Q: What does GGA-PBE give for the Ag2Ni3Sn2(0 0 1) surface (C2/m) (10.2-Å-thick slab)?
A: The mean distance to the nearest neighbour is 2.548 Å, the distance between the film's outermost nuclei is 8.326 Å and the shortest distance between two atoms is 2.451 Å.